crystal  space group  method  volume [Å³/atom]
BaCuSb  P63/mmc, hexagonal  MS1  29